We ran r2SCAN+rVV10 on the band of the bend of OH bonded to Hf and Si (one mode per cell) at the reacting site before the step O-Hf(OMe)3* + H2O → O-Hf(OH)(OMe)2* + MeOH (earlier: Hf(OMe)4 monomer binds at O-H and loses OMe as MeOH) on α-cristobalite SiO₂(101) slab bearing 4.9 single silanols (≡Si-OH) per square nanometer of surface (1.6 nm² cell) (remark: such values missed their lab check in r2SCAN+rVV10) and found that its harmonic wavenumber is 973 cm-1.